Computed values

formula; case; theory; remark; result
SiO₂/4H-SiC(112̄0); "O atom (bonded to 2 Si at 1.64 to 1.65 Å with an angle of 144°; 2.4 Å from the defect's centre; 3.9 Å into the amorphous SiO2 from the interface) at an O vacancy (charge 0; 3.9 Å into the amorphous SiO2 from the interface) in a stack"; r2SCAN ΔSCF on HSE06 geometries; "atoms' shifts narrowly missed their lab check; one small model of the interface"; core-level O 1s binding-energy shift (relative to the mean line inside the amorphous SiO2 without the defect) -0.20 eV
In-Ga-Zn oxide (amorphous, 2:3:1 metal atomic ratio); O atom (of those within 4 Å) whose 1s level changes most at interstitial H (charge -1); LAK ΔSCF on r2SCAN geometries; "not checked against measurements; a learned potential made the glass; without the cell's charged background, about 0.2 eV higher per unit of positive charge; some sites aren't minima in HSE06; some sites include a lasting rearrangement of the glass; most sites probably have a lower form"; "core-level O 1s binding-energy shift (relative to its element's mean in the defect-free film, mean over 32 sites) -0.33 eV; core-level O 1s binding-energy shift (relative to its element's mean in the defect-free film, lowest of 32 sites) -1.26 eV; core-level O 1s binding-energy shift (relative to its element's mean in the defect-free film, highest of 32 sites) 0.56 eV; core-level O 1s binding-energy shift (relative to its element's mean in the defect-free film, mean over the 4 sites where it's bonded to 2 In and 1 Ga) -0.44 eV; core-level O 1s binding-energy shift (relative to its element's mean in the defect-free film, mean over the 3 sites where it's bonded to 3 In and 1 Ga) -0.29 eV; core-level O 1s binding-energy shift (relative to its element's mean in the defect-free film, mean over the 11 sites where it's bonded to 1 In and 2 Ga) -0.29 eV"
cubic Sc₂O₃; O-site F neighboring an O vacancy, charge -1, atom: O with 4 Sc at 2.03 to 2.12 Å, 4.6 Å from the defect; r2SCAN ΔSCF; such values missed their lab check; "core-level O 1s binding-energy shift (relative to the perfect crystal) -0.46 eV; initial-state part of the O 1s shift (relative to the perfect crystal) -0.35 eV; final-state (screening) part of the O 1s shift (relative to the perfect crystal) -0.11 eV"
amorphous SiO2 on amorphous InGaZnO4; "O atom (bonded to 2 Ga at 1.82 to 1.88 Å and 1 Zn at 1.94 Å; 2.8 Å from the defect's centre; 5.6 Å into the amorphous InGaZnO4 from the interface) at an O vacancy with added F (charge +1; 6.4 Å into the amorphous InGaZnO4 from the interface) in a stack"; HSE06 ΔSCF; "atoms' shifts narrowly missed their lab check; one small model of the interface"; core-level O 1s binding-energy shift (relative to the same atom without the defect) 0.84 eV
a-GaZnO (Ga:Zn = 5:1); "O atom (neighbours Ga at 1.87 Å (which has 4 O), Ga at 1.96 Å (5 O), Ga at 2.00 Å (4 O), Ga at 2.25 Å (5 O); 2.92 Å from the defect) at an O vacancy (charge +2; the missing O was bonded to 3 Ga; nearest metals Ga at 2.3 Å, Ga at 2.3 Å, Ga at 2.9 Å, Ga at 3.0 Å and Zn at 3.3 Å)"; r2SCAN ΔSCF; "not checked against measurements; a learned potential made the glass; includes a lasting rearrangement of the glass; without the cell's charged background, about 0.2 eV higher per unit of positive charge"; core-level O 1s binding-energy shift (relative to its element's mean in the defect-free film) 0.79 eV
amorphous Al2O3 on amorphous In3GaZn2O8; "O atom (bonded to 3 Al at 1.79 to 1.86 Å; 2.7 Å from the defect's centre; 1.2 Å into the amorphous Al2O3 from the interface) at an O vacancy (charge 0; 1.1 Å into the amorphous In3GaZn2O8 from the interface) in a stack"; PBEsol ΔSCF on HSE06 geometries; "atoms' shifts narrowly missed their lab check; one small model of the interface; includes a wider rearrangement of the stack; atoms move off their sites"; "core-level O 1s binding-energy shift (relative to the same atom without the defect) -0.10 eV; initial-state part of the O 1s shift (relative to the same atom without the defect) 0.06 eV; final-state (screening) part of the O 1s shift (relative to the same atom without the defect) -0.16 eV"
Si₄O₅N₂-on-silicon system with (001) substrate orientation; "O atom (bonded to 2 Si at 1.65 to 1.67 Å with an angle of 143°; 2.4 Å from the defect's centre; 0.4 Å into the Si from the interface) at interstitial H (charge 0; spin moment 1 μB; at the interface) in a stack"; r2SCAN ΔSCF on HSE06 geometries; "atoms' shifts narrowly missed their lab check; one small model of the interface; the mean of any spin-split line; atoms move off their sites; includes this model's interface dipole"; core-level O 1s binding-energy shift (relative to the mean line inside the amorphous Si4O5N2 without the defect) -0.51 eV
amorphous In-Zn oxide (In:Zn = 5:1); O atom (neighbours In at 2.14 Å (which has 6 O), In at 2.15 Å (7 O), In at 2.19 Å (6 O), In at 2.26 Å (5 O)), defect-free, quenched sample 6; r2SCAN ΔSCF; "not checked against measurements; a learned potential made the glass"; core-level O 1s binding-energy shift (relative to its element's mean in the defect-free film) 0.00 eV
a-Al₂O₃/a-InGaZn₄O₇ stack; "added O atom (bonded to 2 Al at 1.75 to 1.83 Å and 1 In at 2.29 Å; 1.4 Å into the amorphous Al2O3 from the interface) at interstitial O (charge 0; 1.4 Å into the amorphous Al2O3 from the interface) in a stack"; PBEsol ΔSCF on HSE06 geometries; "atoms' shifts narrowly missed their lab check; one small model of the interface; includes a wider rearrangement of the stack; atoms move off their sites"; "core-level O 1s binding-energy shift (relative to the mean line inside the amorphous Al2O3 without the defect) -0.24 eV; initial-state part of the O 1s shift (relative to the mean line inside the amorphous Al2O3 without the defect) 0.20 eV; final-state (screening) part of the O 1s shift (relative to the mean line inside the amorphous Al2O3 without the defect) -0.44 eV"
a-InGaO (In:Ga = 2:1); "O atom (neighbours Ga at 1.85 Å (which has 4 O), In at 2.19 Å (5 O), In at 2.20 Å (6 O), In at 2.39 Å (6 O); 2.52 Å from the defect) at an O vacancy (charge +2; the missing O was bonded to 3 In; nearest metals In at 1.8 Å, In at 2.1 Å, In at 2.5 Å, In at 3.3 Å and Ga at 3.3 Å)"; LAK ΔSCF on r2SCAN geometries; "not checked against measurements; a learned potential made the glass; includes a lasting rearrangement of the glass; without the cell's charged background, about 0.2 eV higher per unit of positive charge"; core-level O 1s binding-energy shift (relative to its element's mean in the defect-free film) 0.64 eV
amorphous In-Ga-Zn oxide (In:Ga:Zn = 1:3:6); "O atom (neighbours Zn at 1.94 Å (which has 3 O), Ga at 1.94 Å (4 O), Ga at 1.97 Å (4 O), Zn at 2.37 Å (4 O); 2.0 Å from the defect) at an O vacancy (charge +2; the missing O was bonded to 2 Ga and 1 Zn; nearest metals Ga at 1.6 Å, Ga at 2.0 Å, Zn at 2.4 Å, Ga at 3.3 Å and Zn at 3.3 Å)"; r2SCAN ΔSCF; "not checked against measurements; a learned potential made the glass; includes a lasting rearrangement of the glass; without the cell's charged background, about 0.2 eV higher per unit of positive charge"; core-level O 1s binding-energy shift (relative to its element's mean in the defect-free film) 1.04 eV
HfO2/SiO2 on Si(110); "O atom (bonded to 1 H at 0.98 Å and 2 Si at 1.73 to 1.86 Å; bonded to the added H; 0.8 Å into the amorphous SiO2 from the Si/SiO2 interface at the channel's lower face) at interstitial H (charge +1; 1.5 Å into the amorphous SiO2 from the Si/SiO2 interface at the channel's lower face) in a stack"; r2SCAN ΔSCF on HSE06 geometries; "atoms' shifts narrowly missed their lab check; one small model of the interface"; core-level O 1s binding-energy shift (relative to the same atom without the defect) 3.13 eV
a-InGaO (In:Ga = 1:2); "O atom (neighbours Ga at 1.80 Å (which has 4 O), Ga at 1.98 Å (5 O), In at 2.29 Å (6 O); 2.59 Å from the defect) at an O vacancy holding one H (charge +1; as H on metal; the missing O was bonded to 1 In and 3 Ga; nearest metals Ga at 1.9 Å, Ga at 1.9 Å, Ga at 2.4 Å, In at 2.7 Å and Ga at 3.2 Å)"; LAK ΔSCF on r2SCAN geometries; "not checked against measurements; a learned potential made the glass; without the cell's charged background, about 0.2 eV higher per unit of positive charge"; core-level O 1s binding-energy shift (relative to its element's mean in the defect-free film) 0.13 eV
In-Ga-Zn oxide (amorphous, 5:1:3 metal atomic ratio); random atom, defect-free; LAK ΔSCF on r2SCAN geometries; "not checked against measurements; a learned potential made the glass"; "core-level O 1s binding-energy shift (relative to its element's mean in the defect-free film, mean over the 8 sites where it's bonded to 3 In and 1 Zn) -0.13 eV; core-level O 1s binding-energy shift (relative to its element's mean in the defect-free film, mean over the 3 sites where it's bonded to 1 In, 1 Ga and 2 Zn) 0.25 eV; core-level O 1s binding-energy shift (relative to its element's mean in the defect-free film, mean over the 3 sites where it's bonded to 1 In and 3 Zn) -0.06 eV; core-level Zn 2p binding-energy shift (relative to its element's mean in the defect-free film, mean over 12 sites) -0.06 eV; core-level Zn 2p binding-energy shift (relative to its element's mean in the defect-free film, lowest of 12 sites) -0.39 eV"
adsorbate-free β-Si₃N₄(0001); "O atom (in C12H9Co2O6; bonded to C, and to Si of the surface; O-C 1.23 Å, O-surface Si 1.74 Å) of reacted dicobalt hexacarbonyl tert-butylacetylene (split into C12H9Co2O6 (on N and Si) and H (on N)), at a coverage of 0.67/nm²"; r2SCAN ΔSCF on r2SCAN+rVV10 geometries; "not checked against measurements; the surface is metastable, as it has a lower form; other products may be lower"; "core-level O 1s binding-energy shift (relative to O bonded to C in gaseous CCTBA) -0.37 eV; initial-state part of the O 1s shift (relative to O bonded to C in gaseous CCTBA) 0.88 eV; final-state (screening) part of the O 1s shift (relative to O bonded to C in gaseous CCTBA) -1.25 eV"
SiO2 on Si0.75Ge0.25(110) strained to Si; "O atom (bonded to 2 Si at 1.62 Å with an angle of 138°; 2.2 Å from the defect's centre; 1.8 Å into the amorphous SiO2 from the interface) at a Si dangling bond (backed by two O and one Si) with added Cl (charge 0; 1.8 Å into the amorphous SiO2 from the interface) in a stack"; r2SCAN ΔSCF on HSE06 geometries; "atoms' shifts narrowly missed their lab check; one small model of the interface"; core-level O 1s binding-energy shift (relative to the same atom without the defect) 0.19 eV